Simulation summary

We ran DFT-r2SCAN on Sr4Hf3O10 [I4/mmm] and found that its formation energy is -3.64 eV per atom.
We ran DFT-r2SCAN on HfTl$_{2}$MgTe$_{4}$ [P4/nbm] and found that its formation energy is -0.71 eV per atom.
When mercury(II) telluride [P6$_{3}$/mmc] is calculated with DFT-PBEsol, the formation energy is -0.02 eV per atom. In the lab, HgTe (F-43m) shows a formation enthalpy of -7.6 kcal/mol, or -0.165 eV/atom (298 K).
We ran r2SCAN+D3(BJ) on VW$_{2}$S$_{4}$Te$_{2}$ [P3m1] and found that its formation energy is -0.69 eV per atom.
We ran DFT-HSE06 on Mg2BiSbO6 [R-3] and found that its formation energy is -1.89 eV per atom.
We ran DFT (LDA) on NaIn3As2Se2 [P-4m2] and found that its formation energy is -0.49 eV per atom.
When Ti3PtS6Se2 [P3m1] is calculated with vdW-DF-C09 (remark: doubtful: it includes the strain energy of another functional's geometry), the formation energy is -1.24 eV per atom.
When Pb$_{3}$SeTe$_{2}$ [P-3m1] is calculated with DFT-r2SCAN (remark: doubtful: it includes the strain energy of another functional's geometry), the formation energy is -0.56 eV per atom.
We ran DFT-r2SCAN on Hf$_{2}$Ti$_{2}$O$_{7}$ [C2/m] and found that its formation energy is -3.34 eV per atom.
When Cu$_{3}$Ti$_{2}$Ta$_{2}$ [P3m1] is calculated with PET-MAD-S 1.6 (machine-learned potential), the formation energy is -0.04 eV per atom.
When Co$_{2}$RuTiSi$_{5}$ [P3m1] is calculated with DFT-r2SCAN, the formation energy is -0.43 eV per atom.
We ran DFT-HSE06 on Au$_{5}$Mg [P-62m] (remark: doubtful: it includes the strain energy of another functional's geometry) and found that its formation energy is -0.26 eV per atom.